{"compound": "Mn₂Ni₃As", "space_group": "R-3m", "method": "r2SCAN+SOC", "orbital moments (spins along c, Mn) [μB]": 0.018, "orbital moments (spins along c, Ni) [μB]": 0.025, "orbital moments (spins along a, Mn) [μB]": 0.012}
{"compound": "FeCu", "space_group": "Cmme", "method": "r2SCAN+SOC", "orbital moments (spins along b, Fe) [μB]": 0.047, "orbital moments (spins along a, Fe) [μB]": 0.047}
{"compound": "NbMnNiIr", "space_group": "Pmmm", "method": "r2SCAN+SOC", "orbital moments (spins along c, Ni) [μB]": -0.004}
{"compound": "CrRu", "space_group": "Cmmm", "method": "r2SCAN+SOC", "orbital moments (spins along c, Cr) [μB]": -0.003, "orbital moments (spins along b, Cr) [μB]": 0.004}
{"compound": "Ti₆Fe₅Ir", "space_group": "Immm", "method": "r2SCAN+SOC", "orbital moments (spins along b, Ir) [μB]": 0.028}
{"compound": "Co₂Ni₅", "space_group": "C2/c", "method": "r2SCAN+SOC", "orbital moments (spins along [0.65 0 1], Co) [μB]": 0.079}
{"compound": "BaFe2Se4", "space_group": "I4/m", "method": "r2SCAN+SOC", "orbital moments (spins along c, Fe) [μB]": 0.070, "orbital moments (spins along a, Fe) [μB]": 0.070}
{"compound": "Zr₄MnZn₃", "space_group": "P4/mmm", "method": "r2SCAN+SOC", "orbital moments (spins along c, Mn) [μB]": 0.000, "orbital moments (spins along a, Mn) [μB]": 0.002}
{"compound": "CoRhGe₂", "space_group": "Pmc2₁", "method": "r2SCAN+SOC", "orbital moments (spins along c, Rh) [μB]": 0.015, "orbital moments (spins along b, Co) [μB]": 0.055, "orbital moments (spins along b, Rh) [μB]": 0.021}
{"compound": "VFeAl", "space_group": "I4mm", "method": "r2SCAN+SOC", "orbital moments (spins along c, Fe) [μB]": 0.033, "orbital moments (spins along a, Fe) [μB]": 0.033}
{"compound": "Y2MgCo2", "space_group": "Cmmm", "method": "r2SCAN+SOC", "orbital moments (spins along a, Mg) [μB]": -0.002, "orbital moments (spins along c, Mg) [μB]": -0.001}
{"compound": "Co₄Ni₈Rh", "space_group": "C2/m", "method": "r2SCAN+SOC", "orbital moments (spins along [−0.83 0 1], Rh) [μB]": 0.064, "orbital moments (spins along [1 0 0.52], Rh) [μB]": 0.065}
{"compound": "Fe₅IrPt₂", "space_group": "I4/mmm", "method": "r2SCAN+SOC", "orbital moments (spins along c, Ir) [μB]": 0.095, "orbital moments (spins along c, Pt) [μB]": 0.122, "orbital moments (spins along a, Ir) [μB]": 0.113, "orbital moments (spins along a, Pt) [μB]": 0.103}
{"compound": "VFe₃As₄", "space_group": "Pm", "method": "r2SCAN+SOC", "orbital moments (spins along b, V) [μB]": -0.002, "orbital moments (spins along [1 0 0.80], V) [μB]": -0.007}
{"compound": "Mn3TeS8", "space_group": "R-3m", "method": "r2SCAN+SOC", "orbital moments (spins along [0.01 −0.01 1], Mn) [μB]": 0.004, "orbital moments (spins along [110], Mn) [μB]": 0.003}
{"compound": "YCo₄Ge₂", "space_group": "P4₂/mnm", "method": "r2SCAN+SOC", "orbital moments (spins along c, Y) [μB]": -0.015, "orbital moments (spins along a, Y) [μB]": -0.010}
{"compound": "CrNi₁₄Pt", "space_group": "P4/mmm", "method": "r2SCAN+SOC", "orbital moments (spins along c, Cr) [μB]": -0.010, "orbital moments (spins along a, Cr) [μB]": -0.012}
{"compound": "MoFe4", "space_group": "I4/mmm", "method": "r2SCAN+SOC", "orbital moments (spins along c, Mo) [μB]": 0.005, "orbital moments (spins along a, Mo) [μB]": 0.001}
{"compound": "Ba₃CeFe₂O₈", "space_group": "P-3m1", "method": "r2SCAN+SOC", "orbital moments (spins along [0.50 1 0.39], Ce) [μB]": -0.040, "orbital moments (spins along [0.50 1 0.39], Fe) [μB]": 0.013, "orbital moments (spins along a, Fe) [μB]": 0.014}
{"compound": "MoMn₄Al", "space_group": "F-43m", "method": "r2SCAN+SOC", "orbital moments (spins along a, Mn) [μB]": 0.012, "orbital moments (spins along b, Mn) [μB]": 0.013}
{"compound": "TlMnVF₆", "space_group": "C2", "method": "r2SCAN+SOC", "orbital moments (spins along b, Mn) [μB]": 0.002, "orbital moments (spins along [−0.17 0 1], Mn) [μB]": 0.002, "orbital moments (spins along [−0.17 0 1], V) [μB]": -0.036}
{"compound": "BaCr(AsO4)2", "space_group": "C2/m", "method": "r2SCAN+SOC", "orbital moments (spins along [1 −0.06 0.92], Cr) [μB]": -0.043, "orbital moments (spins along [−0.85 −0.07 1], Cr) [μB]": -0.030}
{"compound": "CrMnZn₂", "space_group": "Pm", "method": "r2SCAN+SOC", "orbital moments (spins along [102], Cr) [μB]": -0.016, "orbital moments (spins along [102], Mn) [μB]": 0.009, "orbital moments (spins along b, Cr) [μB]": -0.016, "orbital moments (spins along b, Mn) [μB]": 0.008}
{"compound": "Zr₂Mo₃Mn", "space_group": "R-3m", "method": "r2SCAN+SOC", "orbital moments (spins along c, Zr) [μB]": -0.014, "orbital moments (spins along c, Mn) [μB]": -0.015, "orbital moments (spins along a, Zr) [μB]": -0.009, "orbital moments (spins along a, Mn) [μB]": -0.006}